Formula; Space group; System; Method; Remark; Result
CaCd₂TeO₆; No. 14; -; G0W0 from r²SCAN (with r²SCAN's spin-orbit coupling added); -; "calculated least direct gap by G0W0 with spin-orbit coupling 3.86 eV; calculated excess of the least direct gap over the band gap by G0W0 with spin-orbit coupling 0.00 eV"
Zr₅Os; No. 63; -; r²SCAN+rVV10; -; energy of formation -0.13 eV per atom
AgCdScI₆; No. 1; -; HSE06; -; calculated band gap 2.90 eV
CsClF2; Pnma; -; HSE06; -; energy of formation -1.69 eV per atom
Au3VTe4; P-43m; -; r²SCAN; -; volume 30.6 Å³ per atom
Cu₄Zn₃Ga; No. 229; -; r²SCAN; -; net moment 0.00 μB per atom
BaYAgO₃; No. 12; -; r²SCAN; -; "density 6.63 g/cm³; energy above competing phases 86 meV/atom; cohesive energy 5.48 eV/atom"
cubic Ba₂YTaO₆; -; -; r²SCAN+rVV10; without LO-TO splitting; top optical phonon 835 cm⁻¹
Cu₂CdGeTe₄; No. 121; -; r²SCAN; -; volume 28.6 Å³ per atom
CaPtCd₂; No. 62; -; r²SCAN; -; net moment 0.00 μB per atom
BaAg₆As₂; No. 123; -; r²SCAN; -; resistivity at 300 K 37.0 μΩ cm
Si₇BC₇N; No. 160; -; r²SCAN; -; energy of formation -0.32 eV per atom
BiPO₄; No. 141; -; r²SCAN; -; "electronic permittivity 3.93; lowest optical vibration at Γ 78 cm⁻¹; highest vibration at Γ, with the longitudinal shift 1149 cm⁻¹"
CuAlI4; I-4; -; HSE06; -; calculated band gap 3.84 eV
Rb₄OBr₂; No. 139; -; r²SCAN; -; "density 3.33 g/cm³; energy above competing phases -2 meV/atom"
Mg₂Ti₂CO₃; No. 166; -; PBEsol; -; energy of formation -2.32 eV per atom
RbBr₂Cl; No. 26; -; r²SCAN+rVV10 with independent particles and HSE06's gap, where absorption reaches 1 per μm; by direct transitions alone, 0.22 eV above the indirect gap; photon energy at which absorption reaches 1 per μm 3.36 eV
CuCl3; P-1; -; r²SCAN+rVV10; -; net moment 0.00 μB per atom
Mg7Hg4; Ibam; -; r²SCAN; -; "density 6.80 g/cm³; cohesive energy 1.41 eV/atom; states at Fermi level 0.321 per eV per atom"
Ni₃CoO₄; No. 139; -; r²SCAN+U; -; calculated band gap 3.02 eV
LaAuBi₂; No. 129; -; r²SCAN+rVV10, from the Fermi surface; -; mean plasma frequency 4.35 eV
CaPoI; No. 129; -; r²SCAN+rVV10, for the best-conducting or the mean polarisation; -; energy of the lowest plasmon for the best-conducting or the mean polarisation 2.53 eV
Ba₂FeTaO₆; No. 123; element: Fe; r²SCAN+U (U by linear response); -; band gap by r2SCAN+U, with its own U and no V 2.27 eV
Hg3TiTcO3F7; Pc; -; r²SCAN with independent particles and HSE06's gap, at long wavelengths; -; "long-wave birefringence by independent particles 0.489; long-wave refractive index by independent particles 2.19"
La₂ZnGaI; No. 187; -; r²SCAN; -; net moment 0.00 μB per atom
LiScNi₂Sb₂; No. 115; -; r²SCAN+rVV10; -; "energy above competing phases 92 meV/atom; states at Fermi level 0.48 per eV per atom"
BaScO₂(OH); No. 6; -; r²SCAN; -; "density 5.07 g/cm³; energy above competing phases 86 meV/atom; cohesive energy 5.64 eV/atom"
KNO; No. 14; -; r²SCAN; -; "density 2.45 g/cm³; energy above competing phases 14 meV/atom; cohesive energy 3.68 eV/atom"
Pt₂GaAl₂; No. 164; -; rev-vdW-DF2; -; "density 10.47 g/cm³; energy above competing phases 25 meV/atom; states at Fermi level 0.18 per eV per atom"
LiTi₂Zn₂Al; No. 123; -; PBEsol; -; energy of formation -0.26 eV per atom
YAl2C2; P-3m1; -; PBEsol; -; resistivity at 300 K of a square wire 8 nm wide 17.7 μΩ cm
Na₂Sr₂PbO₅; No. 5; -; r²SCAN, at 300 K with vibrations; -; volume at 300 K with vibrations by r2SCAN 15.26 Å³ per atom